Within GGA-PBEsol, neutral antisite Ti on the Si sublattice (site 3 of 4) in TiTaSi$_4$ (Amm2, no. 38) (pure-element reservoirs, 30-atom supercell) is found to have an E$_{form}$ of 0.44 eV.
A neutral missing Rh atom in Rh$_3$Al (P6$_3$/mmc, no. 194) (in the rhodium-rich limit, using a cell of 24 atoms) was studied in r2SCAN meta-GGA, where its E$_{form}$ equals 1.69 eV.
A neutral Al interstitial in zinc-blende AlP (F-43m) (32-atom cell, P-rich) was studied in GGA-PBEsol, where its E$_{form}$ equals 4.72 eV.
Within GGA-PBE, neutral antisite Ta on the Nb sublattice in Li$_2$TaNbO$_6$ (R$\bar{3}$, no. 148) (pure-element reservoirs, 40-atom supercell) (remark: doubtful: it includes the strain energy of another functional's geometry) is found to have an E$_{form}$ of -0.81 eV.
A neutral S interstitial in ZrSnS$_3$Se (P3m1, no. 156) (pure-element reservoirs, 24-atom supercell) was studied in MS2 (remark: doubtful: it includes the strain energy of another functional's geometry), where its E$_{form}$ equals 1.17 eV.
A neutral missing Ge atom (site 2 of 11) in Ge$_{11}$Si (P1, no. 1) (in the silicon-rich limit, using a cell of 24 atoms) was studied in GGA-PBE, where its E$_{form}$ equals 2.18 eV.
Within PET-OMat-S (machine-learned potential), a neutral missing Mg atom (site 3 of 4) in MgS (P6$_3$mc, no. 186) (in the sulfur-rich limit, using a cell of 64 atoms) is found to have an E$_{form}$ of 2.41 eV.
Within GGA-PBEsol, a neutral S vacancy in orthorhombic InS (Pnnm) (32-atom cell, In-rich) is found to have an E$_{form}$ of 1.18 eV.